compound & system & functional & remark & result \\
\hline
gaseous B(OH)2 & name: dihydroxoboron & PBE0-D3(BJ)//ωB97X-D3(BJ) & not checked against measurements & vertical IE 8.60 eV; IE_ad 6.86 eV; EA_vert 0.12 eV; adiabatic electron affinity 0.33 eV; vertical detachment energy of the anion 0.65 eV \\
gaseous Ga(NCO)3 & name: tris(isocyanato)gallium & PBE0-D3(BJ)//ωB97X-D3(BJ) & not checked against measurements & vertical IE 10.92 eV; IE_ad 10.74 eV; EA_vert 0.46 eV; adiabatic electron affinity 2.15 eV; vertical detachment energy of the anion 3.51 eV \\
gaseous Al(OAc) & name: (acetato)aluminium & B2GP-PLYP-D3(BJ)//ωB97X-D3(BJ) & not checked against measurements & vertical IE 8.15 eV; IE_ad 7.82 eV \\
gaseous SH(OiPr) & name: hydrido(isopropoxo)sulfur & PBE0-D3(BJ)//ωB97X-D3(BJ) & not checked against measurements & vertical IE 9.18 eV; adiabatic electron affinity 0.39 eV; vertical detachment energy of the anion 2.38 eV \\